DFT results

r²SCAN run on Mo2Pd8Cu in No. 12 finished: E_f = -0.06 eV atom⁻¹
r2SCAN+rVV10 run on Tl3Bi3NpSe8 in R-3m finished: E_f = -0.70 eV atom⁻¹
r²SCAN run on BaLa8Co4 in No. 87 finished: E_f = 0.03 eV atom⁻¹
r2SCAN+rVV10 run on C11H20Cl2GeN2 in No. 9 finished: E_f = -0.21 eV atom⁻¹
r2SCAN+rVV10 run on SrI2 in No. 62 finished: E_f = -1.94 eV atom⁻¹ [expt.: SrI2 (Pbca): formation enthalpy = -558.1 kJ/mol (298 K)]
r²SCAN run on K2NaAg3(CN)6 in No. 162 finished: E_f = -0.04 eV atom⁻¹
r²SCAN run on Ru2AlSi in P4/mmm finished: E_f = -0.76 eV atom⁻¹
r²SCAN run on LaPt3Ga2 in No. 191 finished: E_f = -1.01 eV atom⁻¹
r²SCAN run on Ta2RhPd in I4/mmm finished: E_f = -0.39 eV atom⁻¹
r²SCAN run on Ba2HIO6 in Cm finished: E_f = -1.76 eV atom⁻¹
r2SCAN+U+rVV10 run on Fr2VI6 in R-3m finished: E_f = -1.02 eV atom⁻¹
r²SCAN run on LaPaN2Se in No. 107 finished: E_f = -2.04 eV atom⁻¹
r²SCAN run on Zr2WSi2 in No. 127 finished: E_f = -0.77 eV atom⁻¹
r2SCAN+rVV10 run on C16H24Mn2N2O10 in No. 2 finished: E_f = -0.57 eV atom⁻¹
r2SCAN+rVV10 run on vacancy-ordered double perovskite Cs2HfI6 finished: E_f = -1.46 eV atom⁻¹
r²SCAN run on MnCu6Au12 in No. 148 finished: E_f = -0.06 eV atom⁻¹